Simulation summary

When Mg2TiSiO6 [R3] (-3% axial strain along [1-100] at fixed cross-section) is calculated with DFT (PBE), the mean NN distance is 1.850 Å, the shortest Mg nearest-neighbour distance is 2.006 Å and the maximum distance from Mg to its first-shell neighbors is 2.185 Å.
When CaLaCr3O7 [P21] is calculated with PBE+U, the unit-cell edge length a is 5.557 Å, the unit cell dimension b is 7.541 Å, the length of lattice vector c is 7.524 Å and the angle between the a and c axes of the conventional cell is 93.30 deg.
When delta2-molybdenum mononitride (ε_biax = +1.5% in the (11-20) plane) is calculated with PW91, the average DOS within approximately ±0.2 eV of the Fermi level is 0.509 states/eV per atom and the mean Fermi velocity ⟨v_F⟩ is 6.534 10⁵ m/s.
When V2AgB2 [Cmcm] is calculated with DFT (PBE), the formation enthalpy is -0.2 eV atom⁻¹.
When TiNbRu2 [Pmma] (+1% biaxial strain in the (001) plane) is calculated with PET-OMAD-S (machine-learned potential), the strain energy is 2.570 meV atom⁻¹ and the mean in-plane normal stress in the tension-positive convention is 2.757 GPa.
When Ti3InN4 [Pm-3m] is calculated with DFT (r2SCAN), the average DOS within approximately ±0.2 eV of the Fermi level is 0.463 states/eV per atom.
We ran DFT (PBE) on Hf3Co2Si3 [Cmcm] (+1% biaxial strain in the (001) plane) and found that its mean atomic volume is 15 Å^3/atom.
When Ge5SiC2 [R3m] (ε_biax = +1% in the (0001) plane) is calculated with PET-MAD-S 1.6 (machine-learned potential), the mean atomic volume is 17 Å^3/atom.
When an ultrathin sheet of lead(II) selenide (PbSe) is calculated with hybrid DFT (HSE06), the VBM depth below vacuum is 4.6 eV.
We ran DFT (PBEsol) on PbGe3Si2N8 [Pm] (remark: doubtful: it includes the strain energy of another functional's geometry) and found that its formation enthalpy is -0.2 eV atom⁻¹.
When Sn3GePb2 [Imm2] is calculated with DFT (PBE), the computed energy gap is 0.0 eV.
We ran GLLB-SC on SiO2 [Fd-3m] (remark: doubtful) and found that its hole conductivity effective mass (directional harmonic mean) is 1.404 m_e.